Q: What does RPBE on r2SCAN geometries give for one impact of a neutral 50 eV Ar atom on Si(100)-(2×1), with one Br on each dimer atom (incident along the normal, on a line that passes 0.53 Å from Si 2.5 Å below the top and 1.39 Å from Si 3.8 Å below the top, slab at 0 K, at the moment of the greatest force on the projectile) (remark: not checked against measurements; one trajectory, not a mean)?
A: The PE vs. resting slab + distant projectile is 25.03 eV.

Task: estimate the r2SCAN+rVV10 on r2SCAN geometries result for one impact of a neutral 8 eV He atom on bare W(100) (incident along the normal, on a line that passes 1.16 Å from W at the top and 1.63 Å from W at the top, slab at 0 K, at the moment of the greatest force on the projectile) (remark: not checked against measurements; one trajectory, not a mean).
Answer: PE vs. resting slab + distant projectile 6.87 eV